First-principles data

rev-vdW-DF2 predicts that La₂Pd₂GeAs (No. 187) (P = 4 GPa) has an average DOS within approximately ±0.2 eV of the Fermi level of 0.590 states/eV per atom.
r2SCAN meta-GGA predicts that Ge2C3 (Imma) has an average DOS within approximately ±0.2 eV of the Fermi level of 0.137 states/eV per atom.
DFT (PBEsol) gives Sc2GaP (Cmcm) an average DOS within approximately ±0.2 eV of the Fermi level of 0.461 states/eV per atom, a G_Hill of 51.18 GPa, a Hill-averaged Young's modulus of 129.1 GPa, a ν_VRH of 0.261, a polycrystalline longitudinal elastic wave velocity vl of 6.126 km s⁻¹ and an aggregate shear-wave velocity VS of 3.485 km s⁻¹.
When unstrained FePt3 (Pm-3m) is measured, the ordered moment is 3.3 μB (for Fe). TPSS predicts that L12 FePt₃ (ε_[110] = +1.5%, uniaxial) (remark: not the ground state) has an average DOS within approximately ±0.2 eV of the Fermi level of 1.023 states/eV per atom, an average Fermi velocity of 3.377 10⁵ m/s, a near-EF spin polarization of -35.74 % and a maximum atom-resolved spin moment of 3.274 Bohr magnetons.
DFT-LDA gives Sc₄PSe₃ (No. 221) (under biaxial strain of +2% in the (111) plane, other dimensions fixed) an average DOS within approximately ±0.2 eV of the Fermi level of 0.486 states/eV per atom, a ΔE vs. the undeformed cell of 10.94 meV per atom and an average in-plane normal stress (+ tensile, − compressive) of 4.416 GPa.
BLYP predicts that Ca₂Au (No. 64) (ε_[100] = +1%, uniaxial) has an average DOS within approximately ±0.2 eV of the Fermi level of 0.834 states/eV per atom.
WC gives 1T-PdSe2 (P-3m1) (-1% uniaxial strain along [0001]) an average DOS within approximately ±0.2 eV of the Fermi level of 0.418 states/eV per atom and an average Fermi velocity of 5.188 10⁵ m/s.
LDA (VWN) gives Hf₂PtPd (No. 65) an average DOS within approximately ±0.2 eV of the Fermi level of 0.901 states/eV per atom and an average Fermi velocity of 5.259 10⁵ m/s.
DFT-LDA predicts that SnGe₂C₂ (No. 44) has an average DOS within approximately ±0.2 eV of the Fermi level of 0.218 states/eV per atom.
DFT (PBEsol) gives Ba₂HfTiRh₂P₄ (No. 21) an average DOS within approximately ±0.2 eV of the Fermi level of 0.421 states/eV per atom.
DFT-LDA predicts that Zr₄PtGe (No. 97) has an average DOS within approximately ±0.2 eV of the Fermi level of 0.993 states/eV per atom.
HSE06 hybrid DFT predicts that Cs₂NaCdF₆ (No. 225) (biaxially strained by +1.2% in the (001) plane) has an average DOS within approximately ±0.2 eV of the Fermi level of 0.548 states/eV per atom, a ΔE vs. the undeformed cell of -2.932 meV per atom and an average in-plane normal stress (+ tensile, − compressive) of 0.362 GPa.
DFT-LDA predicts that Mo2GaC MAX phase (P63/mmc) has an average DOS within approximately ±0.2 eV of the Fermi level of 0.548 states/eV per atom.
r2SCAN meta-GGA gives Ba2AgMg (Amm2) an average DOS within approximately ±0.2 eV of the Fermi level of 0.787 states/eV per atom, an average Fermi velocity of 3.450 10⁵ m/s, a G_Hill of 6.91 GPa, a Hill-averaged Young's modulus of 18.25 GPa, a ν_VRH of 0.320 and a polycrystalline longitudinal elastic wave velocity vl of 2.509 km s⁻¹.
HSE06 hybrid DFT gives B2 TiCo (No. 221) (+4.5% shear deformation between [001] and [110]) an average DOS within approximately ±0.2 eV of the Fermi level of 0.306 states/eV per atom, a near-EF spin polarization of 59.30 % and a maximum atom-resolved spin moment of 1.678 Bohr magnetons.
TPSS gives MoCu₂ (No. 139) an average DOS within approximately ±0.2 eV of the Fermi level of 0.625 states/eV per atom and an average Fermi velocity of 5.309 10⁵ m/s.
OFR2 predicts that VZrS₃Te (No. 156) has an average DOS within approximately ±0.2 eV of the Fermi level of 0.493 states/eV per atom, a near-EF spin polarization of 70.30 % and a maximum atom-resolved spin moment of 1.395 Bohr magnetons.
MS1 gives IrPdNi2Ge2 (P4mm) an average DOS within approximately ±0.2 eV of the Fermi level of 0.413 states/eV per atom.
optB88-vdW gives LaAgGa₂Al (No. 44) an average DOS within approximately ±0.2 eV of the Fermi level of 0.255 states/eV per atom.
HSEsol predicts that W4MoC5 (Amm2) has an average DOS within approximately ±0.2 eV of the Fermi level of 0.108 states/eV per atom.
SOGGA11 gives RuAl₃ (No. 223) an average DOS within approximately ±0.2 eV of the Fermi level of 0.363 states/eV per atom.
SCAN gives Nb3MoRu2 (P4/mmm) (remark: doubtful) an average DOS within approximately ±0.2 eV of the Fermi level of 0.728 states/eV per atom.
BEEF-vdW predicts that IrRh (No. 59) has an average DOS within approximately ±0.2 eV of the Fermi level of 1.198 states/eV per atom.
r2SCAN meta-GGA gives Ir₃Ga₂Al (No. 123) (biaxially strained by -0.75% in the (001) plane) (remark: doubtful: the average over energy may be far from the value at the Fermi level itself, and can even change the other way) an average DOS within approximately ±0.2 eV of the Fermi level of 0.349 states/eV per atom.
r2SCAN meta-GGA gives SrCu2Cd (R-3m) an average DOS within approximately ±0.2 eV of the Fermi level of 0.406 states/eV per atom, an average Fermi velocity of 7.983 10⁵ m/s, an unscreened plasma energy averaged over polarisation directions of 5.960 eV, an ab-plane unscreened plasma frequency of 6.794 eV, a bare c-axis plasma frequency ωp,c of 3.776 eV and a ρ × λ (directional average) of 12.56 10⁻¹⁶ Ω m².
DFT (PBEsol) predicts that Ta2W3IrAl2 (P4mm) has an average DOS within approximately ±0.2 eV of the Fermi level of 0.653 states/eV per atom, a G_Hill of 71.43 GPa, a Hill-averaged Young's modulus of 194.8 GPa, a second-order elastic constant C11 of 278.9 GPa, a second-order elastic constant C12 of 231.0 GPa and a second-order elastic constant C13 of 187.3 GPa.
r2SCAN+SOC gives V3W5 (Im-3m) (on the lattice of Nb3W5) an average DOS within approximately ±0.2 eV of the Fermi level of 0.682 states/eV per atom.
HSE12 gives W2SiGe (Cmmm) (on the lattice of Ti2SiGe) an average DOS within approximately ±0.2 eV of the Fermi level of 0.541 states/eV per atom and an average Fermi velocity of 7.486 10⁵ m/s.
TM predicts that PtCu₂ (No. 225) has an average DOS within approximately ±0.2 eV of the Fermi level of 0.397 states/eV per atom and an average Fermi velocity of 3.451 10⁵ m/s.
DFT (PBEsol) gives Ni₂CuAl (No. 225) an average DOS within approximately ±0.2 eV of the Fermi level of 0.573 states/eV per atom, an average Fermi velocity of 4.771 10⁵ m/s, an unscreened plasma energy averaged over polarisation directions of 6.264 eV, a ρ × λ (directional average) of 7.119 10⁻¹⁶ Ω m² and an energy relative to the P4/mmm phase of 34.96 meV per atom.
vdW-DF2 predicts that Ni2AgAl3 (P4/mmm) has an average DOS within approximately ±0.2 eV of the Fermi level of 0.307 states/eV per atom, an unscreened plasma energy averaged over polarisation directions of 7.135 eV, an ab-plane unscreened plasma frequency of 7.124 eV, a bare c-axis plasma frequency ωp,c of 7.157 eV, a ρ × λ (directional average) of 8.958 10⁻¹⁶ Ω m² and a product of resistivity and electron mean free path in the ab plane of 8.818 10⁻¹⁶ Ω m².
DFT-LDA gives Pt₃Au₂ (No. 164) (biaxially strained by +3% in the (112̄0) plane) an average DOS within approximately ±0.2 eV of the Fermi level of 0.971 states/eV per atom.